Simulation summary

With DFT (LDA), we obtain for a parallel bilayer of InSe in AbbA AbbA stacking (+1% equibiaxial strain, bottom-up stacking notation, uppercase anions) (remark: not checked against measurements) a stacking energy relative to AbbA BccB of 87.46 meV per unit cell and a distance from the top atomic plane of the lower layer to the bottom atomic plane of the upper layer of 3.719 Å.

With HSE06 on r²SCAN geometries, we obtain for an In atom (bonded to 5 O; 3.93 Å from the defect) at an O vacancy holding one H (charge +1; as H on metal; the missing O was bonded to 1 Ga and 2 Zn; nearest metals Ga at 1.8 Å, Zn at 1.9 Å, Zn at 2.3 Å, Zn at 2.6 Å and Ga at 3.3 Å) in amorphous In-Ga-Zn oxide (In:Ga:Zn = 1:3:6) (remark: such values missed their lab check, which had only other elements; a learned potential made the glass) a quadrupole coupling constant C_Q of ¹¹⁵In of 170 MHz.

With ωB97M-V/SMD//B3LYP-D4 with no outer waters, we obtain for the C3H3N2⁻ anion in water (singlet; ligand, in any protonation state: imidazole) a HOMO energy of -7.769 eV, an E_LUMO (possibly a diffuse state) of 1.489 eV, a continuum solvation energy of -265.9 kJ mol⁻¹ and a dipole moment in the center-of-mass frame of 1.73 D.

With r²SCAN+rVV10//rev-vdW-DF2, we obtain for the splitting of surface-bound HCOOH into surface-bound CHOH and one O adatom on Ru(0001) with C6H5C2H5 preadsorbed at an areal density of 1.3 nm⁻² (1.59 nm² cell, PhEt: ethylbenzene) (remark: the same calculation in rev-vdW-DF2 missed its lab check on clean surfaces' barriers) an activation energy (E_a) relative to the adsorbed reactant state of 0.42 eV.